ωB97M-V/C-PCM//B3LYP-D4 run on the aqueous cleavage of the Ti-O bond of Ti(OH)3-OTi(OH)3 (a cluster model of TiO2) by acid hydrolysis with H3O⁺, 1 further explicit water, etchant at 1 mol/L, hydrolysis (remark: this method missed its lab check; includes the metal's uptake of water; the metal may hold too few waters; with so few waters the separated reactants lie too high, so the etchant seems too reactive; forms with a further bridge, which can be much lower, were left out) finished: Gibbs energy of the reactant complex relative to the separated reactants (25 °C) = -40.7 kJ/mol, Gibbs energy of the transition state relative to the separated reactants (Ti-O breaks, 25 °C) = 22.9 kJ/mol, Gibbs energy of the product complex relative to the separated reactants (25 °C) = 27.5 kJ/mol
ωB97M-V/SMD//B3LYP-D4 run on the aqueous cleavage of the In-P bond of In(OH)2(H2O)-PH2 (a cluster model of InP) by water, 3 further explicit waters, in pure water, hydrolysis (remark: this method missed its lab check; includes the metal's uptake of water; the metal may hold too few waters) finished: Gibbs energy of the reactant complex relative to the separated reactants (25 °C) = -8.3 kJ/mol, Gibbs energy of the product complex relative to the separated reactants (25 °C) = 22.6 kJ/mol
PBE0-D3(BJ)/SMD//B3LYP-D4 run on silicon–hydrogen bond cleavage by the OH⁻ ion in water for silicon modeled as a Si(SiH3)3-H cluster, cluster-continuum, 1 added explicit waters, etchant at 1 M, addition–elimination via an adduct (remark: this method missed its lab check; with so few waters the separated reactants lie too high, so the etchant seems too reactive) finished: Gibbs energy of the reactant complex relative to the separated reactants (25 °C) = 29.1 kJ/mol, Gibbs energy of the first transition state relative to the separated reactants (Si-O forms, 25 °C) = 38.6 kJ/mol, Gibbs energy of the intermediate relative to the separated reactants (adduct, 25 °C) = 11.5 kJ/mol, Gibbs energy of the second transition state relative to the separated reactants (Si-H breaks and H transfer, 25 °C) = 49.9 kJ/mol, Gibbs energy of the product complex relative to the separated reactants (25 °C) = -53.5 kJ/mol
ωB97M-V/C-PCM//B3LYP-D4 run on aqueous cleavage of the Si-C bond of SiF3-CH2SiH3 (a cluster model of SiC or SiCO) by HF with H3O⁺, reactants plus 3 explicit H2O, preformed etchant complex conc. 1 M, associative mechanism (remark: this method missed its lab check) finished: Gibbs energy of the reactant complex relative to the separated reactants (25 °C) = 47.0 kJ/mol, Gibbs energy of the first transition state relative to the separated reactants (Si-F forms and H transfer, 25 °C) = 64.7 kJ/mol, Gibbs energy of the intermediate relative to the separated reactants (adduct, 25 °C) = 57.7 kJ/mol, Gibbs energy of the second transition state relative to the separated reactants (Si-C breaks and H transfer, 25 °C) = 165.9 kJ/mol, Gibbs energy of the product complex relative to the separated reactants (25 °C) = -15.2 kJ/mol
LC-ωPBE-D3(BJ)/SMD//B3LYP-D4 run on F⁻-mediated Si–Si scission of Si(OH)3-Si(GeH3)3 (a cluster representing SiGe) in aqueous medium, associative attack at 1 molar etchant, with 3 more water molecules included explicitly (remark: this method missed its lab check) finished: Gibbs energy of the reactant complex relative to the separated reactants (25 °C) = 19.3 kJ/mol, Gibbs energy of the first transition state relative to the separated reactants (Si-F forms, 25 °C) = 51.8 kJ/mol, Gibbs energy of the first intermediate relative to the separated reactants (adduct, 25 °C) = 30.6 kJ/mol, Gibbs energy of the second transition state relative to the separated reactants (Si-Si breaks, 25 °C) = 56.1 kJ/mol, Gibbs energy of the second intermediate relative to the separated reactants (with the bond broken and a new group on the center, 25 °C) = 27.9 kJ/mol, Gibbs energy of the third transition state relative to the separated reactants (H transfer, 25 °C) = 35.0 kJ/mol
LC-ωPBE-D3(BJ)/SMD//B3LYP-D4 run on cleavage of the Si–H bond in the silicon cluster model Si(SiH3)3–H by HF in aqueous solution, associative attack at 1 molar etchant, with 4 more water molecules included explicitly (remark: this method missed its lab check) finished: Gibbs energy of the reactant complex relative to the separated reactants (25 °C) = 28.5 kJ/mol, Gibbs energy of the intermediate relative to the separated reactants (adduct, 25 °C) = 88.1 kJ/mol, Gibbs energy of the second transition state relative to the separated reactants (Si-H breaks and H transfer, 25 °C) = 96.9 kJ/mol, Gibbs energy of the product complex relative to the separated reactants (25 °C) = -12.5 kJ/mol
ωB97M-V/C-PCM//B3LYP-D4 run on hydrolytic cleavage of the germanium–silicon bond of the SiGe model compound GeH2(SiH3)-SiH3 by H2O in an aqueous medium, pure water, 6 explicit water molecules added, direct reaction, no adduct formed (remark: this method missed its lab check) finished: Gibbs energy of the reactant complex relative to the separated reactants (25 °C) = 30.1 kJ/mol, Gibbs energy of the intermediate relative to the separated reactants (with the bond broken and a new group on the center, 25 °C) = 199.0 kJ/mol, Gibbs energy of the product complex relative to the separated reactants (25 °C) = 34.0 kJ/mol
PBE0-D3(BJ)/SMD//B3LYP-D4 run on aqueous Ti-O scission with HF as the etching species (Ti(OH)2F-OTi(OH)3 cluster for TiO2), microsolvated by 3 extra waters, 1 mol/L etchant, metal binds the entering ligand first (remark: this method missed its lab check; includes the metal's uptake of water; the metal may hold too few waters; forms with a further bridge, which can be much lower, were left out) finished: Gibbs energy of the reactant complex relative to the separated reactants (25 °C) = 2.3 kJ/mol, Gibbs energy of the first transition state relative to the separated reactants (Ti-F forms, 25 °C) = 13.0 kJ/mol, Gibbs energy of the intermediate relative to the separated reactants (with the bond whole and a new group other than water on the metal, 25 °C) = -27.4 kJ/mol, Gibbs energy of the second transition state relative to the separated reactants (Ti-O breaks, 25 °C) = 22.8 kJ/mol, Gibbs energy of the product complex relative to the separated reactants (25 °C) = -7.3 kJ/mol
ωB97M-V/C-PCM//B3LYP-D4 run on cleavage of the Ge–O bond of Ge(OH)3-OH by HF in the presence of H3O⁺ in water, reactants plus 3 explicit H2O, preformed etchant complex conc. 1 M, associative mechanism (remark: this method missed its lab check) finished: Gibbs energy of the reactant complex relative to the separated reactants (25 °C) = 26.0 kJ/mol, Gibbs energy of the first transition state relative to the separated reactants (Ge-F forms and 2 H transfers, 25 °C) = 34.6 kJ/mol, Gibbs energy of the intermediate relative to the separated reactants (adduct, 25 °C) = -5.0 kJ/mol, Gibbs energy of the second transition state relative to the separated reactants (Ge-O breaks, 25 °C) = 10.0 kJ/mol, Gibbs energy of the product complex relative to the separated reactants (25 °C) = 6.4 kJ/mol
LC-ωPBE-D3(BJ)/SMD//B3LYP-D4 run on aqueous-phase scission of the indium–oxygen bond in InCl2(H2O)-OIn(OH)2(H2O) (a molecular model for In2O3) by the F⁻ ion, microsolvated by 3 extra waters, 1 mol/L etchant, metal binds the entering ligand first (remark: this method missed its lab check; includes the metal's uptake of water; the metal may hold too few waters; forms with a further bridge, which can be much lower, were left out) finished: Gibbs energy of the reactant complex relative to the separated reactants (25 °C) = -32.1 kJ/mol, Gibbs energy of the first transition state relative to the separated reactants (In-F forms, 25 °C) = 2.2 kJ/mol, Gibbs energy of the intermediate relative to the separated reactants (with the bond whole and a new group other than water on the metal, 25 °C) = -41.2 kJ/mol, Gibbs energy of the second transition state relative to the separated reactants (In-O breaks, 25 °C) = -0.3 kJ/mol, Gibbs energy of the product complex relative to the separated reactants (25 °C) = -13.3 kJ/mol
LC-ωPBE-D3(BJ)/SMD//B3LYP-D4 run on hydrolytic cleavage of the hafnium–oxygen bond of the HfO2 model compound Hf(OH)3-OHf(OH)3 by H2O in an aqueous medium, no further explicit waters, etchant at 1 mol/L, hydrolysis (remark: this method missed its lab check; includes the metal's uptake of water; the metal may hold too few waters; forms with a further bridge, which can be much lower, were left out) finished: Gibbs energy of the reactant complex relative to the separated reactants (25 °C) = -15.6 kJ/mol, Gibbs energy of the transition state relative to the separated reactants (Hf-O breaks, 25 °C) = 35.2 kJ/mol, Gibbs energy of the product complex relative to the separated reactants (25 °C) = 33.2 kJ/mol
r2SCAN-D4/SMD//B3LYP-D4 run on aqueous Si–N bond cleavage in SiH(OH)2-NHSiH3 (Si3N4 cluster model) by H2O with the assistance of NH3, associative attack at 1 molar etchant, with 3 more water molecules included explicitly (remark: this method missed its lab check) finished: Gibbs energy of the reactant complex relative to the separated reactants (25 °C) = 9.0 kJ/mol, Gibbs energy of the first transition state relative to the separated reactants (Si-O forms and H transfer, 25 °C) = 40.7 kJ/mol, Gibbs energy of the first intermediate relative to the separated reactants (adduct, 25 °C) = 36.4 kJ/mol, Gibbs energy of the second transition state relative to the separated reactants (H transfer, 25 °C) = 42.9 kJ/mol, Gibbs energy of the second intermediate relative to the separated reactants (adduct, 25 °C) = 19.9 kJ/mol, Gibbs energy of the product complex relative to the separated reactants (25 °C) = -25.0 kJ/mol